Computed values

zinc-blende boron phosphide, Co-on-B substitution, charge state +1, 1 unpaired electron, free-carrier scattering neglected, defect concentration 1 × 10²⁰ cm⁻³, T = 300 K, RTA; PBEsol (partly with r2SCAN force constants) + T-matrix and Boltzmann transport (remark: the same calculation in r2SCAN missed its lab check on dopants that give free carriers; leaves out scattering by the defect's spin or reorientation; rough, as its spin state depends on the k-points); frequency below which phonons carry 50% of the heat: 6.8 THz; phonon mean free path (MFP) at which cumulative κ reaches 50% of the total: 52 nm
gaseous HfI(NMe2)3, name: tris(dimethylamido)iodohafnium; PBE0-D3(BJ)//ωB97X-D3(BJ) (remark: not checked against measurements; probably a little low, as the bonds to iodine come out too short; the ion is at best metastable); VDE of the anion: 1.01 eV
a-SiO₂ surface, OH coverage 4.1 nm⁻², etch step (*O)2Si(OH)2 + H2O(g) → (*O)Si(OH)3 + *OH (H2O breaking the Si-O back bond), four-coordinate silicon site, initial bond distances to oxygen 1.60, 1.63, 1.64 and 1.64 Å, 1.45 nm² cell; transition-state theory on RPBE//r2SCAN+rVV10 (remark: r2SCAN+rVV10 missed its lab check on barriers; a higher saddle may lie on the way; one patch of a glass that a learned potential made; one site of one small amorphous model; the surface is metastable, as it has a lower form); log10 of the rate per vacant site in s⁻¹ for barrier crossing from the gas phase, 1 Torr and 25 °C: -18.0; log10 of the rate per vacant site in s⁻¹ for barrier crossing from the gas phase, 1 Torr and 250 °C: -9.5; log10 of the rate per vacant site in s⁻¹ for barrier crossing from the gas phase, 1 Torr and 600 °C: -4.9
amorphous In-Ga oxide (In:Ga = 1:5), O atom (bonded to 3 Ga; 2.86 Å from the defect) at an O vacancy holding two H (charge +2; as one H on metal and a hydroxyl; the missing O was bonded to 3 Ga; nearest metals Ga at 2.0 Å, Ga at 2.2 Å, Ga at 2.6 Å, Ga at 3.2 Å and Ga at 3.4 Å); r2SCAN meta-GGA (remark: such values missed their lab check; a learned potential made the glass); ¹⁷O quadrupole coupling constant (C_Q): 4.19 MHz; quadrupolar asymmetry parameter η_Q: 0.78